{"formula": "polar Pca2₁ Hf0.25Zr0.75O2 containing Ga on 6.25% of cation sites together with compensating O-site vacancies on 1.56% of O sites", "case": "cell relaxed to zero stress, single Zr23Hf7Ga2O63 SQS, all units switched together through Pbcm, oxygen penetrating the cation planes", "xc": "r2SCAN", "remark": "not checked against measurements", "ferroelectric switching barrier [meV per formula unit]": 143.7, "reaction energy of polarization switching, E_final − E_initial, without dopant rearrangement [meV per formula unit]": 7.8, "½ΔP on switching, c-axis component [μC/cm²]": 73.2}
{"formula": "α-cristobalite SiO2(101) slab bearing 4.9 single silanols (≡Si-OH) per square nanometer of surface", "case": "band of the torsion of SH bonded to Mo (mixed with the Mo-S stretch of SH bonded to Mo; one mode per cell) at the reacting site after the step O-MoOCl3* + H2S → O-MoOCl2(SH)* + HCl (earlier: MoOCl4 binds at O-H and loses Cl as HCl), supercell cross-section 1.6 nm²", "xc": "r²SCAN+rVV10", "remark": "not checked against measurements; the product may have lower forms; less sure, as it couples to atoms that were held", "IR intensity per cell from the dynamic dipole normal to the surface [km/mol]": 0.7}
{"formula": "Li/P co-doped rocksalt AlN with 8.33% Li and 8.33% P on the cation sites", "case": "stress-free, Al40Li4P4N48 SQS supercell, one configuration", "xc": "HSE06 on r²SCAN+rVV10 geometries", "remark": "the same calculation in r2SCAN+rVV10 missed its lab check", "energy referenced to the wurtzite polymorph [meV per formula unit]": 215.3}
{"formula": "amorphous InGaZnO4 with 6.9 OH/nm²", "case": "band of the symmetric C-H stretch of CH3 bonded to Ga (one mode per cell) at the reacting site after the step O-GaMe2* + H2O → O-GaMe(OH)* + CH4 (earlier: GaMe3 binds at O-H and loses Me as CH4), supercell cross-section 1.2 nm²", "xc": "r²SCAN+rVV10", "remark": "one small patch, and a learned potential made the glass; the product may have lower forms", "average bond length for the stretching mode [Å]": 1.091, "Cartesian interatomic force constant along the bond [eV/Å²]": 30.8}
{"formula": "amorphous gallium-zinc oxide (5:1 Ga:Zn)", "case": "Ga atom (bonded to 4 O at 1.83 to 1.90 Å) (the higher in coupling of 2 such), non-defective cell, melt-quench realization 3", "xc": "LAK on r²SCAN geometries", "remark": "such values missed their lab check; a learned potential made the glass", "⁷¹Ga C_Q [MHz]": 19.2}
{"formula": "Ta2N", "sg": "P-31m", "case": "In_{Ta}", "xc": "r2SCAN", "remark": "not checked against measurements", "heat of solution of indium (references: bulk In and bulk Ta) [eV]": 3.24}
{"formula": "zinc-blende GaAs", "sg": "F-43m", "case": "Zn on Ga's site next to a vacancy of As, charge -1, spin 1/2, about Cs symmetry, nucleus: Ga with 4 As at 2.45 to 2.46 Å, 4.15 Å from the atom with the most spin", "xc": "r²SCAN on HSE06 geometries", "remark": "this charge is never the stable one", "∫(ρ↑ − ρ↓) dV over the atom's Voronoi cell [electrons]": 0.024}
{"formula": "gas-phase ligand-exchange reaction SiCl(CH2CH3)2(CH3) + Zn(C2H5)2 → SiCl(CH2CH3)3 + Zn(C2H5)(CH3)", "xc": "transition-state theory with Eckart tunneling on ωB97M-V//ωB97X-D3(BJ)", "remark": "not checked against measurements; a lower saddle may exist", "base-10 logarithm of the high-pressure-limit probability of reaction per collision at 100 °C": -32.5, "base-10 logarithm of the high-pressure-limit probability of reaction per collision at 200 °C": -27.3, "base-10 logarithm of the high-pressure-limit probability of reaction per collision at 300 °C": -23.9, "base-10 logarithm of the high-pressure-limit probability of reaction per collision at 400 °C": -21.5}